Simulation summary

DFT (r2SCAN) run on CaCuGe2 (No. 63) finished: plasma frequency = 4.87 eV, rms Fermi velocity = 7.87 ×10⁵ m/s, resistivity times mean free path = 17.6 ×10⁻¹⁶ Ω m², lowest plasma frequency = 1.98 eV, highest plasma frequency = 5.83 eV, resistivity times mean free path along best axis = 12.6 ×10⁻¹⁶ Ω m²
DFT (r2SCAN) run on UPdSb (No. 194) finished: plasma frequency = 1.71 eV, rms Fermi velocity = 2.64 ×10⁵ m/s, resistivity times mean free path = 49.4 ×10⁻¹⁶ Ω m², lowest plasma frequency = 1.28 eV, highest plasma frequency = 1.88 eV, resistivity times mean free path along best axis = 42.4 ×10⁻¹⁶ Ω m²
DFT (r2SCAN) run on Sc7Ni3 (No. 186) finished: plasma frequency = 1.31 eV, rms Fermi velocity = 0.98 ×10⁵ m/s, resistivity times mean free path = 30.5 ×10⁻¹⁶ Ω m², lowest plasma frequency = 1.29 eV, highest plasma frequency = 1.36 eV, resistivity times mean free path along best axis = 28.2 ×10⁻¹⁶ Ω m²
DFT (r2SCAN) run on SrCu4Ag8 (No. 139) finished: plasma frequency = 5.88 eV, rms Fermi velocity = 8.63 ×10⁵ m/s, resistivity times mean free path = 13.0 ×10⁻¹⁶ Ω m², lowest plasma frequency = 5.47 eV, highest plasma frequency = 6.07 eV, resistivity times mean free path along best axis = 12.6 ×10⁻¹⁶ Ω m²